Simulation summary

| compound | space group | case | functional | result | lab value |
|---|---|---|---|---|---|
| monoclinic Gd2O3 | C2/m | - | DFT-r2SCAN | formation energy -3.70 eV per atom | formation enthalpy = -1819.6 kJ/mol, or -3.7718 eV/atom (monoclinic, 298 K) |
| K4BeAs2 | R-3m | - | r2SCAN+rVV10 | formation energy -0.56 eV per atom | - |
| Y3NiGa10 (102) | Pmmm | non-spin-polarized | DFT-r2SCAN | surface energy 1.13 J/m² | - |
| KDy(CO3)2 | C2/c | - | r2SCAN+rVV10 | density 4.20 g/cm³; energy above competing phases -52 meV/atom | - |